formula & functional & remark & calculated E_gap (incl. tail states) [eV] \\
\hline
melt-quenched amorphous 29Y₂O₃-55.5SiO₂-15.5MgO (mol%) & hybrid DFT (HSE06) & a learned potential made the glass & 5.453 \\
melt-quenched amorphous 40.8La₂O₃-59.2SiO₂ (mol%) & hybrid DFT (HSE06) & a learned potential made the glass & 5.673 \\
amorphous Si75Al25 oxynitride with 25% N & hybrid DFT (HSE06) & a learned potential made the glass & 4.719 \\
melt-quenched amorphous 63.9SiO₂-22.4Ta₂O₅-13.6Sc₂O₃ (mol%) & hybrid DFT (HSE06) & a learned potential made the glass & 5.205 \\